Simulation summary

compound; space group; functional; density of states within about 0.2 eV of the Fermi energy [states/eV per atom]
Ge₂Si₃Sn; #156; PBEsol; 0.084